compound; space group; functional; mean atomic volume [Å³/atom]
V4W3 intermetallic; C2/m; GGA-PBEsol; 14.1